First-principles data

According to PBEsol, Cu₈Ge in I4/mmm, no. 139 (ε_biax = -1% in the (001) plane) has a DOS within ~0.2 eV of E_F of 0.280 states/eV per atom, a strain-induced change in total energy of 1.273 meV atom⁻¹ and an average in-plane stress (tensile positive) of -1.714 GPa.
At the WC level, CrSbO₄ in Cmmm, no. 65 shows a net magnetization of 0.5 μB per atom.
At the WC level, YCuO₃ in R-3c, no. 167 (ε_biax = +1.6% in the (0001) plane) shows a DOS within ~0.2 eV of E_F of 0.275 states/eV per atom, a strain-induced change in total energy of 5.251 meV atom⁻¹ and an average in-plane stress (tensile positive) of 5.255 GPa.
According to PBEsol, NiVO₄ in Imma, no. 74 (ε_biax = +2.4% in the (001) plane) (remark: doubtful) has a volume per atom of 10 A^3/atom.
According to r2SCAN, Pt₆InGe in Fmmm, no. 69 has a density ρ of 17.80 g/cm^3, a mean NN distance of 2.794 Å, a lattice parameter along the a axis of 5.695 Å, a b-axis lattice constant of 7.756 Å, a c of 11.47 Å and a ⟨d⟩ from the Pt site to its 10 NNs of 2.811 Å.
According to r2SCAN, YbBr₂ in Pnnm, no. 58 (remark: 4f levels left out) has an isotropic shear modulus μ (Hill approximation) of 13.84 GPa, a modulus of elasticity (Hill average) of 35.07 GPa, an isotropic Poisson ratio (VRH) of 0.267, an isotropic aggregate V_P of 2.733 km s⁻¹ and a transverse sound velocity v_t of the polycrystalline aggregate of 1.540 km s⁻¹.
According to HSE06, Pb₂GeMgTe₄ in Cmmm, no. 65 (at a pressure of 2 GPa) (remark: doubtful: the gap is so narrow that the bands may be crossed or inverted) has a computed minimum direct band gap of 0.933 eV.
At the r²SCAN+rVV10 level, Hf₃Fe₄Ga in R-3m, no. 166 shows an E_form of -0.1 eV/atom.
According to LAK, Pb5SSe3Te in I4mm (remark: doubtful: it includes the strain energy of another functional's geometry) has an E_form of -0.6 eV/atom.
At the r2SCAN level, Rh₂Mg₃ in P-3m1, no. 164 (fixed Rh₂In₃ cell) shows a DOS within ~0.2 eV of E_F of 0.413 states/eV per atom.
At the SG4 level, Zr₂Nb₂Ge₃ in C2/m, no. 12 (remark: doubtful: it includes the strain energy of another functional's geometry) shows an E_form of -0.5 eV/atom.
At the PET-OMat-S (machine-learned potential) level, TiAg₂Al in Fm-3m, no. 225 shows a lowest Γ-point phonon frequency excluding acoustic modes (imaginary reported as negative) of 110.2 cm^-1.